Calculated properties

Mn2Co5SiB2 (P4/mbm), (110) surface
functional: r²SCAN
specific surface energy: 2.49 J m-2